First-principles data

HSE06 ΔSCF on r²SCAN+rVV10 geometries run on α-cristobalite SiO₂(101) slab with single (Q3) silanols at a coverage of 4.9 nm⁻², O atom (in C3H9HfO3; bonded to C and Hf; accepting an H bond from O; one of 3 alike) of the adsorbed product of the step O-H* + Hf(OMe)4 → O-Hf(OMe)3* + MeOH, adsorbate coverage of 0.61 per nm² (remark: its lab check passed, but had no case like this; the product may have lower forms) finished: O 1s XPS peak position on a binding-energy scale zeroed at the adsorbate-free surface's vacuum level and calibrated with one measured line = 537.19 eV, O 1s core-level shift with respect to the substrate line = -0.76 eV